crystal; space group; case; functional; remark; result
HfZrO4; Pc; La on Zr's site, polar orthorhombic phase, Hf and Zr in alternate (001) planes, charge -1; DFT-r2SCAN; "such values missed their lab check, which had only other elements; the frozen core may make Hf's shifts 10 to 20% too large"; "initial-state Hf 4f core-level binding-energy shift relative to the perfect crystal (single atom 3.5 Å from the defect center, lower value of the 2 inequivalent sites at that distance) -0.27 eV; initial-state ΔEB(Hf 4f) w.r.t. perfect crystal (avg. of 2 atoms at r = 3.5 Å from defect center, higher-valued of 2 site types at this r) -0.18 eV; initial-state shift in Hf 4f core-electron binding energy (ΔCEBE) from its perfect-crystal value, for a single atom 3.6 Å from the defect center -0.16 eV; initial-state shift in Hf 4f core-electron binding energy (ΔCEBE) from its perfect-crystal value, for a single atom 3.7 Å from the defect center -0.29 eV"
monoclinic hafnium dioxide; P21/c, No. 14; Sn–O complex (Sn_Hf–O_i), defect charge of +2; DFT-r2SCAN; "such values missed their lab check, which had only other elements; the frozen core may make Hf's shifts 10 to 20% too large"; "initial-state shift in Hf 4f core-electron binding energy (ΔCEBE) from its perfect-crystal value, for a single atom 2.6 Å from the defect center 0.74 eV; initial-state shift in Hf 4f core-electron binding energy (ΔCEBE) from its perfect-crystal value, for a single atom 3.0 Å from the defect center 0.47 eV"